tetragonal Al₃FeRh₂ (P4/mmm, No. 123); SevenNet-0 (machine-learned potential); minimum optical phonon frequency ω_min at the Γ point (imaginary modes negative) 101.2 cm-1
trigonal Au₂Ga₂MgSr (P3̄m1, No. 164); PET-OMat-S (machine-learned potential); minimum optical phonon frequency ω_min at the Γ point (imaginary modes negative) 50.74 cm-1
tetragonal AlAuS₂ (P4₂/m, No. 84); MACE-MPA-0 (machine-learned potential); minimum optical phonon frequency ω_min at the Γ point (imaginary modes negative) 48.82 cm-1
cubic AgF₆Te (Fm3̄m, No. 225); GGA-PBEsol; minimum optical phonon frequency ω_min at the Γ point (imaginary modes negative) 35.61 cm-1
Ca2ZrO4 (Pbam); rigid-ion Morse (force field); minimum optical phonon frequency ω_min at the Γ point (imaginary modes negative) 94.03 cm-1
Hf3Pt2PdZnIn2 (Amm2); SevenNet-l3i5 (machine-learned potential); minimum optical phonon frequency ω_min at the Γ point (imaginary modes negative) 45.23 cm-1
monoclinic Co₅Pt₂ (C2/m, No. 12); EAM (force field); minimum optical phonon frequency ω_min at the Γ point (imaginary modes negative) 81.07 cm-1
tetragonal Mg₂ScZn (I4/mmm, No. 139); GGA-PBEsol; minimum optical phonon frequency ω_min at the Γ point (imaginary modes negative) 95.12 cm-1